{"compound": "monoclinic gallia", "system": "C-on-O substitution, threefold (two tetrahedral Ga neighbors) O site, charge -1, 1 unpaired electron, no free-carrier scattering, 1e20 defects/cm³, 300 K, relaxation-time approximation", "method": "PBEsol (partly with r2SCAN force constants) + T-matrix and Boltzmann transport", "remark": "the same calculation in r2SCAN missed its lab check on dopants that give free carriers; the defect's scattering is probably a little low; leaves out scattering by the defect's spin or reorientation", "phonon frequency (below which 50% of the heat is carried) [THz]": 2.1, "phonon mean free path (below which 50% of the heat is carried) [nm]": 77}
{"compound": "gallium(III) nitride", "system": "Cl at an interstitial site, charge +1, no free-carrier scattering, 1e20 defects/cm³, 300 K, relaxation-time approximation", "method": "PBEsol (partly with r2SCAN force constants) + T-matrix and Boltzmann transport", "remark": "the same calculation in r2SCAN missed its lab check on dopants that give free carriers; the defect's scattering is probably a little low", "phonon frequency (below which 50% of the heat is carried) [THz]": 2.8, "phonon mean free path (below which 50% of the heat is carried) [nm]": 120}
{"compound": "germanium", "system": "Co at an interstitial site, charge +1, 2 unpaired electrons, no free-carrier scattering, 1e20 defects/cm³, 300 K, relaxation-time approximation", "method": "HSE06 (partly with r2SCAN force constants) + T-matrix and Boltzmann transport", "remark": "the same calculation in r2SCAN missed its lab check on dopants that give free carriers; leaves out scattering by the defect's spin or reorientation", "phonon frequency (below which 50% of the heat is carried) [THz]": 1.3, "phonon mean free path (below which 50% of the heat is carried) [nm]": 620}
{"compound": "zinc(II) oxide", "system": "Ag-on-Zn substitution, charge -1, no free-carrier scattering, 1e20 defects/cm³, 300 K, relaxation-time approximation", "method": "r2SCAN + T-matrix and Boltzmann transport", "remark": "this method missed its lab check on dopants that give free carriers; the defect's scattering is probably a little low; rough, as an atom is too loosely held to be harmonic", "phonon frequency (below which 50% of the heat is carried) [THz]": 2.6, "phonon mean free path (below which 50% of the heat is carried) [nm]": 43}
{"compound": "zinc-blende Ge₀.₅Si₀.₅", "system": "S-on-Ge substitution, ordered model, neutral, 1e20 defects/cm³, 300 K, relaxation-time approximation", "method": "PBEsol (partly with r2SCAN force constants) + T-matrix and Boltzmann transport", "remark": "the same calculation in r2SCAN missed its lab check; rough, as its electronic state depends on the k-points; the real, disordered material conducts heat much less well; the force constants are rough", "phonon frequency (below which 50% of the heat is carried) [THz]": 2.0, "phonon mean free path (below which 50% of the heat is carried) [nm]": 75}
{"compound": "sapphire (aluminium oxide)", "system": "Hf-on-Al substitution, charge -1, no free-carrier scattering, 1e20 defects/cm³, 300 K, relaxation-time approximation", "method": "HSE06 (partly with r2SCAN force constants) + T-matrix and Boltzmann transport", "remark": "the same calculation in r2SCAN missed its lab check on dopants that give free carriers; the defect's scattering is probably a little low; may not be converged in the phonon mesh", "phonon frequency (below which 50% of the heat is carried) [THz]": 5.2, "phonon mean free path (below which 50% of the heat is carried) [nm]": 24}
{"compound": "bixbyite indium sesquioxide", "system": "Si at an interstitial site, charge +4, no free-carrier scattering, 1e20 defects/cm³, 300 K, relaxation-time approximation", "method": "r2SCAN + T-matrix and Boltzmann transport", "remark": "this method missed its lab check on dopants that give free carriers; the defect's scattering is probably a little low", "phonon frequency (below which 50% of the heat is carried) [THz]": 1.2, "phonon mean free path (below which 50% of the heat is carried) [nm]": 160}
{"compound": "zinc-blende AlP", "space_group": "F-43m", "system": "interstitial H, charge -1, no free-carrier scattering, 1e20 defects/cm³, 300 K, relaxation-time approximation", "method": "r2SCAN + T-matrix and Boltzmann transport", "remark": "this method missed its lab check on dopants that give free carriers; the defect's scattering is probably a little low", "phonon frequency (below which 50% of the heat is carried) [THz]": 3.5, "phonon mean free path (below which 50% of the heat is carried) [nm]": 94}
{"compound": "β-silicon carbide", "system": "In-on-C substitution, charge +1, 2 unpaired electrons, no free-carrier scattering, 1e20 defects/cm³, 300 K, relaxation-time approximation", "method": "r2SCAN + T-matrix and Boltzmann transport", "remark": "this method missed its lab check on dopants that give free carriers; the defect's scattering is probably a little low; leaves out scattering by the defect's spin or reorientation; may not be converged in the phonon mesh; rough, as its electronic state depends on the k-points", "phonon frequency (below which 50% of the heat is carried) [THz]": 1.9, "phonon mean free path (below which 50% of the heat is carried) [nm]": 1500}
{"compound": "indium(III) nitride", "system": "Ta-on-In substitution, charge +2, no free-carrier scattering, 1e20 defects/cm³, 300 K, relaxation-time approximation", "method": "r2SCAN + T-matrix and Boltzmann transport", "remark": "this method missed its lab check on dopants that give free carriers; the defect's scattering is probably a little low", "phonon frequency (below which 50% of the heat is carried) [THz]": 1.9, "phonon mean free path (below which 50% of the heat is carried) [nm]": 290}
{"compound": "cubic diamond (carbon)", "system": "substitutional Ca, charge +2, 2 unpaired electrons, no free-carrier scattering, 1e20 defects/cm³, 300 K, relaxation-time approximation", "method": "r2SCAN + T-matrix and Boltzmann transport", "remark": "this method missed its lab check on dopants that give free carriers; leaves out scattering by the defect's spin or reorientation; may not be converged in the phonon mesh; rough, as its spin state depends on the k-points", "phonon frequency (below which 50% of the heat is carried) [THz]": 10, "phonon mean free path (below which 50% of the heat is carried) [nm]": 200}
{"compound": "rutile stannic oxide", "space_group": "P4₂/mnm", "system": "Li at an interstitial site, charge +1, no free-carrier scattering, 1e20 defects/cm³, 300 K, relaxation-time approximation", "method": "r2SCAN + T-matrix and Boltzmann transport", "remark": "this method missed its lab check on dopants that give free carriers; the defect's scattering is probably a little low", "phonon frequency (below which 50% of the heat is carried) [THz]": 2.9, "phonon mean free path (below which 50% of the heat is carried) [nm]": 77}
{"compound": "aluminum nitride", "system": "As at an interstitial site, neutral, 1 unpaired electron, 1e20 defects/cm³, 300 K, relaxation-time approximation", "method": "r2SCAN + T-matrix and Boltzmann transport", "remark": "this method missed its lab check; leaves out scattering by the defect's spin or reorientation", "phonon frequency (below which 50% of the heat is carried) [THz]": 4.3, "phonon mean free path (below which 50% of the heat is carried) [nm]": 99}